Simulation summary

[r²SCAN] Ba2ThCu2Se5 (space group C2/m): conduction-band effective mass = 0.53 m₀